DFT results

| Crystal | System | Method | Remark | Residual outward E_trans of escaped RuO (est., E_recoil = 10.74 eV) [eV] | Residual outward E_trans of escaped RuO (est., E_recoil = 11.86 eV) [eV] | Residual outward E_trans of escaped RuO (est., E_recoil = 13.13 eV) [eV] |
|---|---|---|---|---|---|---|
| surface obtained by adding 13.1 O atoms per nm² to bare Ru(10-10) | recoil ejection of RuO from the surface, kick along the outward normal to the group RuO as a whole with ligands that it shared with its neighbours, which has 8 Ru-Ru, 2 Ru-O and 2 O-Ru bonds to the surface and whose Ru lies 1.59 Å below the highest atom, 0.92 nm² cell at 0 K | r2SCAN molecular dynamics | not checked against measurements | 0.09 | 1.07 | 2.02 |